Calculated properties

## Mo in place of one Si atom 4.5 Å below the Mo/Si-terminated tetragonal MoSi2(110) surface
r²SCAN+rVV10 on rescaled rev-vdW-DF2 geometries results
remark: the same calculation in rev-vdW-DF2 missed its lab check on pure metals
Mo_Si defect formation energy with chemical potentials from solid Mo and solid Si: 3.31 eV